Calculated properties

Y₄Ag₃In₂ (#12)
functional: DFT (r2SCAN)
intraband plasma frequency: 2.62 eV
root-mean-square Fermi velocity: 3.25 ×10⁵ m/s
figure of merit ρ_0λ: 25.7 ×10⁻¹⁶ Ω m²
ω_p,min: 2.25 eV
maximum plasma frequency: 3.02 eV
product of resistivity and electron mean free path along the most favourable axis: 20.3 ×10⁻¹⁶ Ω m²

Ba₃CrZr₂O₉ (#12)
functional: r²SCAN+U
EFG V_zz (Cr): -7.93 ×10²¹ V/m²
EFG asymmetry parameter η at the Cr site: 0.05
magnitude of C_Q(Cr): 28.8 MHz
frequency of the uppermost Cr NQR line: 14.4 MHz
EFG V_zz (Zr): -2.18 ×10²¹ V/m²
EFG asymmetry parameter η at the Zr site: 0.31

Cs₄IrO₅ (#79)
functional: DFT (r2SCAN)
Ir-projected spin moment magnitude from a calculation with spin-orbit coupling: 0.96 μB
O-projected spin moment magnitude from a calculation with spin-orbit coupling: 0.23 μB

InCrF6 (C2/m)
functional: r²SCAN+U+rVV10 shifted to the HSE06 gap
threshold energy for direct absorption of 1 per micrometer: 5.74 eV
computed E_onset − E_g: 0.46 eV
threshold energy for direct absorption of 10 per micrometer: 7.94 eV
direct absorption coefficient at 589 nm: 0.00 per μm
theoretical maximum power conversion efficiency of a 0.5 μm thick solar cell from direct absorption: 0.0 %

Tm₃Ir₃Ga₈ (#71)
functional: DFT (r2SCAN)
unscreened Drude ħω_p: 3.06 eV
minimum unscreened ħω_p over polarizations: 2.28 eV
position of the lowest plasmon resonance: 15.03 eV
solar absorptance of an opaque sample: 46 %
visible light transmission (VLT) through a 10 nm film: 23 %
hyperbolic bandwidth: 0.00 eV

MoIr₂Zn₂ (#65)
functional: DFT (r2SCAN)
CIE 1976 lightness: 82
CIELAB a*: 0.00
CIELAB b*: 0.00
CIE 1976 a,b chroma: 1

Ba₈IrO₂ (#12)
functional: r²SCAN+rVV10
electronic density of states N(E_F) with SO coupling: 0.52 per eV per atom

Mn₃O₄F₂ (#2)
functional: r²SCAN+U
elastic tensor component C11: 280 GPa
elastic tensor component C12: 147 GPa
elastic tensor component C13: 141 GPa
elastic tensor component C22: 266 GPa
elastic tensor component C23: 114 GPa
elastic tensor component C33: 359 GPa

SrLaAuZn (#99)
functional: DFT (r2SCAN)
intraband plasma frequency: 3.61 eV
root-mean-square Fermi velocity: 4.69 ×10⁵ m/s
figure of merit ρ_0λ: 18.3 ×10⁻¹⁶ Ω m²
ω_p,min: 2.39 eV
maximum plasma frequency: 4.08 eV
product of resistivity and electron mean free path along the most favourable axis: 14.4 ×10⁻¹⁶ Ω m²

YRuRhGa₂ (#119)
functional: DFT (r2SCAN)
reflectance at 450 nm: 45 %
reflectance at 550 nm: 55 %
reflectance at 633 nm: 56 %
reflectance at 650 nm: 56 %

TaPd2Cu (I4/mmm)
functional: DFT (r2SCAN)
EFG V_zz (Ta): 1.92 ×10²¹ V/m²
EFG asymmetry parameter η at the Ta site: 0.00
magnitude of C_Q(Ta): 147 MHz
frequency of the uppermost Ta NQR line: 31.6 MHz
EFG V_zz (Pd): -2.14 ×10²¹ V/m²
EFG asymmetry parameter η at the Pd site: 0.00

La₄YGa₅ (#123)
functional: DFT (r2SCAN)
reflectance at 450 nm: 64 %
reflectance at 550 nm: 62 %
reflectance at 633 nm: 62 %
reflectance at 650 nm: 63 %